Computed values

matlockite-type BaIF (P4/nmm)
functional: r2SCAN+rVV10
modulus of rigidity: 18.5 GPa
elastic modulus (E): 47.1 GPa
Poisson's ratio: 0.28
mass per unit volume: 5.50 g/cm^3
bulk modulus −V(∂P/∂V): 33.8 GPa
A^U: 1.1
measured: bulk modulus 47 GPa; BaIF (P4/nmm): density 5.45 g/cm³ (Eu-doped)

intermetallic Ca4MgGa2 (R-3m)
functional: r²SCAN
modulus of rigidity: 14.2 GPa
elastic modulus (E): 37.0 GPa
Poisson's ratio: 0.30
mass per unit volume: 2.68 g/cm^3
bulk modulus −V(∂P/∂V): 31.2 GPa
A^U: 3.2